Calculated properties

half-Heusler BiPtCe; DFT (PBE); calculated band gap 0.00 eV